DFT results

Compound	Symmetry	Method	Volume [Å³ per atom]
Mn4RhAu3Sb4	P-43m	BEEF-vdW	22.1